YLuH2O2S2 (Pm), +2.4% biaxial strain in the (001) plane, other dimensions held
functional: DFT (r2SCAN)
mean nearest-neighbour distance: 1.757 Å
shortest O–neighbor distance in the first coordination shell: 0.973 Å
longest center-to-vertex distance in the O coordination polyhedron: 0.973 Å

Ce2CN2O2 (#164), lattice parameters set to Yb2CN2O2 values
functional: DFT (PBEsol)
mean nearest-neighbour distance: 1.779 Å
mean Ce-site bond distance (CN = 7): 2.316 Å

Tl2LiAgBr2Cl2 (#25), lattice parameters set to Cs2LiAgBr2Cl2 values
functional: DFT (PBEsol)
mean nearest-neighbour distance: 2.752 Å
mean Tl-site bond distance (CN = 14): 3.909 Å

Ca3Al3Ge2NbO14 (#150), lattice parameters set to Ca3Al3Si2NbO14 values
functional: DFT (r2SCAN)
mean nearest-neighbour distance: 1.840 Å
mean Ge-site bond distance (CN = 4): 1.750 Å

CrPt5 (#123), +1% biaxial strain in (001), no Poisson relaxation
functional: DFT (PBEsol)
mean nearest-neighbour distance: 2.675 Å
shortest Pt–neighbor distance in the first coordination shell: 2.617 Å
longest center-to-vertex distance in the Pt coordination polyhedron: 2.849 Å

Re3Pd5 (#10), lattice parameters set to Mn3Pd5 values
functional: DFT (PBEsol)
mean nearest-neighbour distance: 2.662 Å
mean Re-site bond distance (CN = 12): 2.710 Å

Sc5Co (#12), +1% biaxial strain in (001), no Poisson relaxation
functional: DFT (r2SCAN)
mean nearest-neighbour distance: 2.782 Å
shortest Co–neighbor distance in the first coordination shell: 2.634 Å
longest center-to-vertex distance in the Co coordination polyhedron: 2.816 Å

TaSn3S8 (#164), -1.5% biaxial strain in (0001), no Poisson relaxation
functional: r2SCAN+D3(BJ)
mean nearest-neighbour distance: 2.525 Å
shortest Ta–neighbor distance in the first coordination shell: 2.498 Å
longest center-to-vertex distance in the Ta coordination polyhedron: 2.498 Å

HfCo2NiSi5 (#156), uniaxial [0001] strain of +1.6%, laterally clamped
functional: DFT (r2SCAN)
mean nearest-neighbour distance: 2.321 Å
shortest Si–neighbor distance in the first coordination shell: 2.246 Å
longest center-to-vertex distance in the Si coordination polyhedron: 2.937 Å

La3Fe2Ge4 (C2/m), +1.2% shear strain between [100] and [010]
functional: DFT (PBEsol)
mean nearest-neighbour distance: 2.585 Å
shortest Ge–neighbor distance in the first coordination shell: 2.337 Å
longest center-to-vertex distance in the Ge coordination polyhedron: 2.370 Å

HfPtS3Te (#156), lattice parameters set to TiPtS3Te values
functional: r2SCAN+rVV10
mean nearest-neighbour distance: 2.506 Å
mean Hf-site bond distance (CN = 6): 2.530 Å

Ba2GaO3Br (#129), lattice parameters set to Ba2InO3Br values
functional: DFT (r2SCAN)
mean nearest-neighbour distance: 2.384 Å
mean Ga-site bond distance (CN = 5): 2.096 Å

CuSnOS (#129), lattice parameters set to CuGeOS values
functional: r2SCAN+rVV10
mean nearest-neighbour distance: 2.229 Å
mean Sn-site bond distance (CN = 4): 2.134 Å

R-diniobium pentoxide, +1.5% biaxial strain in (100), no Poisson relaxation
functional: hybrid DFT (HSE06)
mean nearest-neighbour distance: 1.846 Å
shortest O–neighbor distance in the first coordination shell: 1.748 Å
longest center-to-vertex distance in the O coordination polyhedron: 2.179 Å

PbMgSn3Se2Te3 (#38), +1% biaxial strain in (001), no Poisson relaxation
functional: DFT (r2SCAN)
mean nearest-neighbour distance: 2.932 Å
shortest Sn–neighbor distance in the first coordination shell: 2.802 Å
longest center-to-vertex distance in the Sn coordination polyhedron: 3.571 Å

C7H3ClN2O2 (#2), +2.25% biaxial strain in (001), no Poisson relaxation
functional: HSE06+D3
mean nearest-neighbour distance: 1.222 Å
shortest H–neighbor distance in the first coordination shell: 1.081 Å
longest center-to-vertex distance in the H coordination polyhedron: 1.084 Å

In2O2Te (I4/mmm), on the lattice of Bi2O2Te
functional: DFT (PBEsol)
mean nearest-neighbour distance: 2.488 Å
mean In-site bond distance (CN = 4): 2.227 Å

Ag2Cu2CrTe4 (#12), lattice parameters set to Na2Cu2CrTe4 values
functional: DFT (r2SCAN)
mean nearest-neighbour distance: 2.695 Å
mean Ag-site bond distance (CN = 14): 3.412 Å

Bi2Ga2Te3S3 (#6), lattice parameters set to Bi2In2Te3S3 values
functional: HSE06+D3
mean nearest-neighbour distance: 2.679 Å
avg. 1NN shell distance (Ga site): 2.670 Å

PtPdGe2 (#31), +1.5% biaxial strain in (001), no Poisson relaxation
functional: DFT (r2SCAN)
mean nearest-neighbour distance: 2.499 Å
shortest Pt–neighbor distance in the first coordination shell: 2.508 Å
longest center-to-vertex distance in the Pt coordination polyhedron: 3.037 Å

ordered Rh5Sn0.5Ge2.5 (#6), +3% biaxial strain in (001), no Poisson relaxation
functional: DFT (r2SCAN)
mean nearest-neighbour distance: 2.473 Å
shortest Sn–neighbor distance in the first coordination shell: 2.678 Å
longest center-to-vertex distance in the Sn coordination polyhedron: 3.308 Å

AgCuF3 (#221)
functional: DFT (r2SCAN)
mean nearest-neighbour distance: 2.134 Å
unit-cell parameter a: 3.942 Å
mean Cu-site bond distance (CN = 6): 1.971 Å

LaAuPb (#186), shear strain of +1.5% between the [1-100] and [0001] directions
functional: DFT (r2SCAN)
mean nearest-neighbour distance: 2.990 Å
shortest Au–neighbor distance in the first coordination shell: 2.905 Å
longest center-to-vertex distance in the Au coordination polyhedron: 3.214 Å

CaMgGe2P4 (#82), lattice parameters set to CaMgSi2P4 values
functional: hybrid DFT (HSE06)
mean nearest-neighbour distance: 2.366 Å
mean Ge-site bond distance (CN = 4): 2.277 Å

Mg2SnS4 (#121), +3.6% biaxial strain in (100), no Poisson relaxation
functional: hybrid DFT (HSE06)
mean nearest-neighbour distance: 2.432 Å
shortest S–neighbor distance in the first coordination shell: 2.407 Å
longest center-to-vertex distance in the S coordination polyhedron: 2.498 Å

SrPdNiGa5 (#44), shear strain of +6.75% between the [100] and [001] directions
functional: DFT (PBEsol)
mean nearest-neighbour distance: 2.487 Å
shortest Ni–neighbor distance in the first coordination shell: 2.270 Å
longest center-to-vertex distance in the Ni coordination polyhedron: 2.565 Å

rhombohedral potassium metaniobate (#160), shear strain of +2.25% between the [11-20] and [1-100] directions
functional: hybrid DFT (HSE06)
mean nearest-neighbour distance: 2.041 Å
shortest K–neighbor distance in the first coordination shell: 2.726 Å
longest center-to-vertex distance in the K coordination polyhedron: 2.948 Å

CsTlF2 (Amm2), on the lattice of RbTlF2
functional: hybrid DFT (HSE06)
mean nearest-neighbour distance: 2.601 Å
mean Cs-site bond distance (CN = 5): 2.877 Å

ordered Sn0.2Si0.8 (#141), lattice parameters set to GeSi4 values
functional: DFT (r2SCAN)
mean nearest-neighbour distance: 2.340 Å
mean Sn-site bond distance (CN = 4): 2.477 Å

Mn4FePtPd4 (#99), lattice parameters set to Mn4FePtNi4 values
functional: DFT (r2SCAN)
mean nearest-neighbour distance: 2.513 Å
avg. 1NN shell distance (Pd site): 2.691 Å

MnInSi (#62), lattice parameters set to MnAlSi values
functional: hybrid DFT (HSE06)
mean nearest-neighbour distance: 2.359 Å
mean In-site bond distance (CN = 14): 2.672 Å

CuVF6 (#148), lattice parameters set to CrVF6 values
functional: DFT (r2SCAN)
mean nearest-neighbour distance: 1.849 Å
mean Cu-site bond distance (CN = 6): 2.053 Å